First-principles data

formula	space group	system	functional	remark	∫(ρ↑ − ρ↓) dV over the atom's Voronoi cell [electrons]
monoclinic hafnium oxide	P2$_{1}$/c	($\mathrm{Ta_{Hf}}$ + $\mathrm{Ca_{Hf}}$) complex, charge 0, spin 1/2, about C1 symmetry, nucleus: Ta with 7 O at 1.87 to 2.24 Å, part of the defect, 3.85 Å from the atom with the most spin	DD-PBE0 on HSE06 geometries	this charge is never the stable one	0.000
4H-silicon carbide	-	($\mathrm{V_{Si}}$ + $\mathrm{S_{C}}$) complex, 4H polytype, charge +1, spin 3/2, on the hexagonal site of Si and the quasi-cubic site of C, about Cs symmetry, nucleus: Si with 4 C at 1.85 to 1.89 Å, 1.85 Å from the atom with the most spin, mean of 2 alike	r2SCAN on HSE06 geometries	a state with opposed spins is lower; the ground state is unsure	0.008